Within r²SCAN+U, NiCoV4O12 in P1, #1 is found to have an incompressibility of 67 GPa.
ScMgNiGa in F-43m, #216 was studied in DFT (r2SCAN), where its incompressibility equals 91 GPa.